| formula | space group | system | theory | remark | result |
|---|---|---|---|---|---|
| cobalt lead hydride (CoPbH$_{3}$) | Cmcm | - | r2SCAN+rVV10 | - | V/N 11.1 Å³ per atom |
| Pb2Si2CGe3 | Amm2 | - | PET-OMat-S (machine-learned potential) | - | formation enthalpy 0.33 eV atom⁻¹ |
| 2H-tungsten diselenide | - | (0001) in-plane biaxial strain of +3%, no out-of-plane cell relaxation | PBE+D3(BJ) | - | frequency of the lowest Γ-point optical mode (negative values denote imaginary frequencies) 22.69 cm-1 |
| MoSSe | - | freestanding sheet, biaxial strain ε$_{∥}$ = +1% | PBEsol | without LO-TO splitting | ω$_{max}$(Γ) 438 cm-1 |